Simulation summary

We ran r²SCAN+U on orthorhombic Ca2Fe2O5 in Cmce and found that its largest local moment is 3.74 μ_B, its net magnetization is 0.00 T and its ferromagnetic stabilization energy relative to the lowest competing magnetic order is -287.9 meV per magnetic atom. In the lab, Ca2Fe2O5 (Pnma) shows an ordered moment of 4.5 μB (for Fe, 4.2 K). We ran GGA-PBEsol on α-NaAlO2 in R-3m and found that its atomic volume is 9 Å^3/atom. When tetragonal KNiO in I4/mmm is calculated with r²SCAN, the atomic volume is 19 Å^3/atom. When monoclinic RbSbO2 in C2/c is calculated with r²SCAN+rVV10, the net magnetization is 0.0 μB per atom.